Calculated properties

* monoclinic C7H6F2 (P21/c): r2SCAN+rVV10 me* (DOS) 2.9 m0, effective density of states for electrons at T = 300 K 1.3e+20 per cm³, CB1–CB2 separation 0.00 eV, hole effective mass mp* 7.1 m0, valence-band density-of-states effective mass 9.5 m0, valence-band effective DOS at 300 K 7.3e+20 per cm³
* orthorhombic Ca3Pt3Ga (Cmcm): r²SCAN minimum Pt–Ga interatomic distance 2.54 Å, shortest Pt–Pt distance 2.67 Å, minimum Ca–Pt interatomic distance 2.99 Å
* tetragonal Ti4VRu5 (P4/mmm): r²SCAN ωp 3.47 eV, rms band velocity at the Fermi level 4.42 ×10⁵ m/s, electrical resistivity times electron MFP 20.8 ×10⁻¹⁶ Ω m², smallest intraband plasma frequency 3.04 eV, maximum plasma frequency 3.67 eV, ρ0λ along the best axis 17.9 ×10⁻¹⁶ Ω m²
* tetragonal Cs2ZrBr5Cl (I4mm): r2SCAN+rVV10 mean atomic volume 34.2 Å³ per atom
* monoclinic AgCrTiS4 (Cm): HSE06 computed minimum direct energy gap 1.03 eV
* Sc3Ni4Al2 (C2/m): r²SCAN average atomic basin volume of scandium from Bader analysis 11.4 Å^3, average atomic basin volume of nickel from Bader analysis 21.1 Å^3, average atomic basin volume of aluminum from Bader analysis 10.6 Å^3
* Nb3Ru4Zn (P4/mmm): r²SCAN average QTAIM charge of Nb 1.22 e, average QTAIM charge of Ru -0.98 e, average QTAIM charge of Zn 0.25 e
* monoclinic KNaScF5 (C2/c): r²SCAN electron effective mass m* 1.40 m0
* trigonal YAlIrO6 (P-31c): r²SCAN n(Y 4d) per atom summed over filled states 1.0, VBM-referenced center of mass of the occupied Y 4d partial DOS -3.63 eV, n(Al 3p) per atom summed over filled states 0.6, VBM-referenced center of mass of the occupied Al 3p partial DOS -4.57 eV, n(Ir 5d) per atom summed over filled states 6.0, VBM-referenced center of mass of the occupied Ir 5d partial DOS -5.00 eV
* Co2IrNb4Se12 (C2/m): r2SCAN+rVV10 n(Co 3d) per atom summed over filled states 7.8, barycentre of the filled part of the Co 3d band referenced to the Fermi energy -1.83 eV, n(Ir 5d) per atom summed over filled states 7.7, barycentre of the filled part of the Ir 5d band referenced to the Fermi energy -2.43 eV, n(Nb 4d) per atom summed over filled states 4.1, n(Se 4p) per atom summed over filled states 4.3
* hexagonal Y2Fe3Rh (P63/mmc): r²SCAN mean atomic volume 17.2 Å³ per atom
* tetragonal La2Pd4AgSb3 (P-4m2): r²SCAN La 5d partial density of states at the Fermi level per eV per La atom 0.49, La 4f partial density of states at the Fermi level per eV per La atom 0.088, Pd 4d partial density of states at the Fermi level per eV per Pd atom 0.20, Ag 4d partial density of states at the Fermi level per eV per Ag atom 0.036, Sb 5s partial density of states at the Fermi level per eV per Sb atom 0.020, Sb 5p partial density of states at the Fermi level per eV per Sb atom 0.31
* Y2CoNiZn (Imm2): r²SCAN average atomic basin volume of yttrium from Bader analysis 16.2 Å^3, average atomic basin volume of cobalt from Bader analysis 20.1 Å^3, average atomic basin volume of nickel from Bader analysis 19.8 Å^3, average atomic basin volume of zinc from Bader analysis 19.6 Å^3
* triclinic SbOF3 (P-1): r2SCAN+rVV10 shifted to the HSE06 gap static refractive index n(0) 1.53, high-frequency dielectric constant ε∞ 2.35, refractive index at 589 nm 1.55, long-wavelength birefringence 0.036, birefringence (λ = 589 nm) 0.039, Abbe no. 49
* tetragonal Sc2CuIn (P4/mmm): r²SCAN ⟨ε2^inter⟩ (800–2500 nm) 16
* monoclinic Na2MnP5O15 (P21/m): r2SCAN+U average QTAIM charge of Na 0.91 e, average QTAIM charge of Mn 1.97 e, average QTAIM charge of P 3.88 e, average QTAIM charge of O -1.55 e
* tetragonal Zr4CoAu (P4/mcc): r²SCAN width of the hyperbolic frequency range 0.00 eV, ⟨ε2^inter⟩ (800–2500 nm) 61
* tetragonal Y3CrPt12 (P4/mmm): r²SCAN density of electronic states at εF 0.84 per eV per atom
* orthorhombic LaPd2Cu (Pnma): r²SCAN n(Cu 3d) per atom summed over filled states 9.7, barycentre of the filled part of the Cu 3d band referenced to the Fermi energy -2.93 eV
* tetragonal Ni9Cu2Ga (P4/mmm): r²SCAN interband part of Im ε(ω) at a photon energy of 0.5 eV 94, interband part of Im ε(ω) at a photon energy of 0.75 eV 68, interband part of Im ε(ω) at a photon energy of 1 eV 44, interband part of Im ε(ω) at a photon energy of 1.25 eV 31, interband part of Im ε(ω) at a photon energy of 1.5 eV 22, interband part of Im ε(ω) at a photon energy of 2 eV 18
* C3H5CdNO2S (P212121): r2SCAN+rVV10 n(C 2p) per atom summed over filled states 2.4, VBM-referenced center of mass of the occupied C 2p partial DOS -5.76 eV, n(O 2p) per atom summed over filled states 4.8, VBM-referenced center of mass of the occupied O 2p partial DOS -3.81 eV, n(S 3p) per atom summed over filled states 4.7, VBM-referenced center of mass of the occupied S 3p partial DOS -1.88 eV
* orthorhombic MgFeSn2 (Cmcm), 119Sn Mössbauer parameters: r²SCAN tin isomer shift referenced to SnO2 or CaSnO3 2.01 mm/s, quadrupolar splitting for Sn -1.14 mm/s, main component Vzz of the EFG tensor at Sn 13.1 ×10²¹ V/m², η of the EFG at Sn 0.54
* SnCl4·5H2O (C2/c): r2SCAN+rVV10 C44 8.9 GPa, C55 7.2 GPa, C66 4.2 GPa, C15 0.1 GPa, C25 0.4 GPa, C35 -4.7 GPa
* tetragonal TaPd5As (P4/mmm): r²SCAN n(Ta 5d) per atom summed over filled states 3.6, barycentre of the filled part of the Ta 5d band referenced to the Fermi energy -3.89 eV, n(Pd 4d) per atom summed over filled states 9.2, barycentre of the filled part of the Pd 4d band referenced to the Fermi energy -4.01 eV, n(As 4s) per atom summed over filled states 1.6, barycentre of the filled part of the As 4s band referenced to the Fermi energy -12.18 eV